First-principles data

When YMg5Pd6 [P2/m] is calculated with r2SCAN, the 46 component of the elastic stiffness tensor in Voigt notation is 0.5 GPa.
When CaZnSiO4 [Cmcm, #63] is calculated with r2SCAN, the 11 component of the elastic stiffness tensor in Voigt notation is 221 GPa, the 12 component of the elastic stiffness tensor in Voigt notation is 47.3 GPa, the 13 component of the elastic stiffness tensor in Voigt notation is 72.9 GPa, the 22 component of the elastic stiffness tensor in Voigt notation is 246 GPa, the 23 component of the elastic stiffness tensor in Voigt notation is 92.8 GPa and the 33 component of the elastic stiffness tensor in Voigt notation is 296 GPa.
When YScC [C2/m, #12] is calculated with r²SCAN+rVV10, the 11 component of the elastic stiffness tensor in Voigt notation is 113 GPa, the 12 component of the elastic stiffness tensor in Voigt notation is 27.2 GPa, the 13 component of the elastic stiffness tensor in Voigt notation is 31.2 GPa, the 22 component of the elastic stiffness tensor in Voigt notation is 180 GPa, the 23 component of the elastic stiffness tensor in Voigt notation is 53.8 GPa and the 33 component of the elastic stiffness tensor in Voigt notation is 164 GPa.
We ran r2SCAN on La2ScRhO6 [P2_1/c, #14] and found that its 11 component of the elastic stiffness tensor in Voigt notation is 277 GPa, its 12 component of the elastic stiffness tensor in Voigt notation is 164 GPa, its 13 component of the elastic stiffness tensor in Voigt notation is 120 GPa, its 22 component of the elastic stiffness tensor in Voigt notation is 241 GPa, its 23 component of the elastic stiffness tensor in Voigt notation is 105 GPa and its 33 component of the elastic stiffness tensor in Voigt notation is 326 GPa.
When Rb2U3O8(TeO3)2 [P-1] is calculated with r2SCAN, the 44 component of the elastic stiffness tensor in Voigt notation is 22.9 GPa, the 55 component of the elastic stiffness tensor in Voigt notation is 26.4 GPa, the 66 component of the elastic stiffness tensor in Voigt notation is 20.6 GPa, the 14 component of the elastic stiffness tensor in Voigt notation is 10.6 GPa, the 15 component of the elastic stiffness tensor in Voigt notation is 7.5 GPa and the 16 component of the elastic stiffness tensor in Voigt notation is 1.2 GPa.
When 6H-LiBa3Ir2O9 is calculated with r2SCAN, the 11 component of the elastic stiffness tensor in Voigt notation is 158 GPa, the 12 component of the elastic stiffness tensor in Voigt notation is 63.3 GPa, the 13 component of the elastic stiffness tensor in Voigt notation is 49.0 GPa, the 33 component of the elastic stiffness tensor in Voigt notation is 166 GPa and the 44 component of the elastic stiffness tensor in Voigt notation is 27.7 GPa.
When alpha-BiTaO4 is calculated with r2SCAN, the 44 component of the elastic stiffness tensor in Voigt notation is 43.2 GPa, the 55 component of the elastic stiffness tensor in Voigt notation is 51.6 GPa and the 66 component of the elastic stiffness tensor in Voigt notation is 33.5 GPa.
When Mn2Te3Se [Pm] is calculated with r²SCAN+rVV10, the 46 component of the elastic stiffness tensor in Voigt notation is 7.1 GPa.
When YCu2AlGe [I4mm, #107] is calculated with r2SCAN, the 11 component of the elastic stiffness tensor in Voigt notation is 182 GPa, the 12 component of the elastic stiffness tensor in Voigt notation is 47.5 GPa, the 13 component of the elastic stiffness tensor in Voigt notation is 82.0 GPa, the 33 component of the elastic stiffness tensor in Voigt notation is 159 GPa, the 44 component of the elastic stiffness tensor in Voigt notation is 53.3 GPa and the 66 component of the elastic stiffness tensor in Voigt notation is 50.9 GPa.
We ran r2SCAN on K2ReF8 [Pnma, #62] and found that its 11 component of the elastic stiffness tensor in Voigt notation is 34.8 GPa, its 12 component of the elastic stiffness tensor in Voigt notation is 17.3 GPa, its 13 component of the elastic stiffness tensor in Voigt notation is 23.3 GPa, its 22 component of the elastic stiffness tensor in Voigt notation is 52.5 GPa, its 23 component of the elastic stiffness tensor in Voigt notation is 17.3 GPa and its 33 component of the elastic stiffness tensor in Voigt notation is 44.2 GPa.
When PdPt6Ge [Fmmm, #69] is calculated with r2SCAN (remark: elastically unstable), the 44 component of the elastic stiffness tensor in Voigt notation is 63.0 GPa, the 55 component of the elastic stiffness tensor in Voigt notation is -5.8 GPa and the 66 component of the elastic stiffness tensor in Voigt notation is 71.1 GPa.
We ran r2SCAN on Y2NiIn8 [P4/mmm, #123] and found that its 11 component of the elastic stiffness tensor in Voigt notation is 116 GPa, its 12 component of the elastic stiffness tensor in Voigt notation is 40.0 GPa, its 13 component of the elastic stiffness tensor in Voigt notation is 46.3 GPa, its 33 component of the elastic stiffness tensor in Voigt notation is 113 GPa, its 44 component of the elastic stiffness tensor in Voigt notation is 23.6 GPa and its 66 component of the elastic stiffness tensor in Voigt notation is 36.5 GPa.
When Y2ZnAl [P4/mmm] is calculated with r2SCAN, the 11 component of the elastic stiffness tensor in Voigt notation is 98.6 GPa, the 12 component of the elastic stiffness tensor in Voigt notation is 46.3 GPa, the 13 component of the elastic stiffness tensor in Voigt notation is 51.9 GPa, the 33 component of the elastic stiffness tensor in Voigt notation is 101 GPa, the 44 component of the elastic stiffness tensor in Voigt notation is 64.9 GPa and the 66 component of the elastic stiffness tensor in Voigt notation is 62.3 GPa.
We ran r2SCAN on ordered Cd0.5Zn0.5O [P2_1, #4] and found that its 11 component of the elastic stiffness tensor in Voigt notation is 233 GPa, its 12 component of the elastic stiffness tensor in Voigt notation is 76.1 GPa, its 13 component of the elastic stiffness tensor in Voigt notation is 92.7 GPa, its 22 component of the elastic stiffness tensor in Voigt notation is 213 GPa, its 23 component of the elastic stiffness tensor in Voigt notation is 110 GPa and its 33 component of the elastic stiffness tensor in Voigt notation is 204 GPa.
We ran r2SCAN on SrBPO5 [P3_121, #152] and found that its 11 component of the elastic stiffness tensor in Voigt notation is 178 GPa, its 12 component of the elastic stiffness tensor in Voigt notation is 64.6 GPa, its 13 component of the elastic stiffness tensor in Voigt notation is 40.4 GPa, its 33 component of the elastic stiffness tensor in Voigt notation is 240 GPa, its 44 component of the elastic stiffness tensor in Voigt notation is 50.5 GPa and its 14 component of the elastic stiffness tensor in Voigt notation is 0.5 GPa.
When UP2O7 [P1] is calculated with r²SCAN+U, the 11 component of the elastic stiffness tensor in Voigt notation is 124 GPa, the 12 component of the elastic stiffness tensor in Voigt notation is 28.7 GPa, the 13 component of the elastic stiffness tensor in Voigt notation is 26.0 GPa, the 22 component of the elastic stiffness tensor in Voigt notation is 47.2 GPa, the 23 component of the elastic stiffness tensor in Voigt notation is 34.6 GPa and the 33 component of the elastic stiffness tensor in Voigt notation is 57.1 GPa.